First-principles data

sinoite (Si₂N₂O), nitrogen–silicon divacancy, ground-state structure at each charge state q by HSE (remark: the supercell may bias an open shell's anisotropy; not checked against measurements) => algebraically smallest eigenvalue of P_ij, the elastic dipole tensor, in the 0 charge state (positive if the crystal expands) -43.7 eV, intermediate principal elastic dipole component, charge 0 (sign convention: positive = expansive) -0.7 eV, largest principal value of the elastic dipole tensor in charge state 0 (positive for lattice expansion) 0.8 eV